{"formula": "LiLaGe2", "sg": "Pnma, no. 62", "xc": "r2SCAN, from the Fermi surface", "directionally averaged Drude plasma energy [eV]": 2.02}
{"formula": "TaIrZn", "sg": "Cmcm", "xc": "anisotropic Eliashberg theory in PBEsol", "Tc obtained by solving the anisotropic Eliashberg equations [K]": 4.5}
{"formula": "PbAlIO6", "sg": "P312, no. 149", "xc": "r²SCAN", "E_f [eV/atom]": -1.4}
{"formula": "Ti7Fe16AlSi8", "sg": "Fm-3m, no. 225", "xc": "r²SCAN", "solar absorptance of a flat surface [%]": 49, "plasmonic FOM (−Re ε/Im ε) at 633 nm": 0.00, "reflectance at 633 nm [%]": 50, "reflectivity difference ΔR between polarisations at λ = 633 nm [points]": 0, "median-to-maximum ratio of the plasma frequencies along the three principal axes": 1}
{"formula": "ScZr2O5Br", "sg": "P21/m", "xc": "HSE06+D3", "calculated smallest direct gap [eV]": 3.94, "crystallographic density Dx [g cm⁻³]": 5.19}
{"formula": "Bi(OH)S", "sg": "P21, no. 4", "xc": "r2SCAN+D4", "magnetic moment per atom [Bohr magnetons per atom]": 0.0}
{"formula": "delta-GaSe", "sg": "P63mc, no. 186", "xc": "r2SCAN+rVV10", "magnetic moment per atom [Bohr magnetons per atom]": 0.0}
{"formula": "In2TiS2", "sg": "P-3m1, no. 164", "xc": "r2SCAN+rVV10, from the optical spectrum", "Drude plasma energy ħω_p [eV]": 5.82}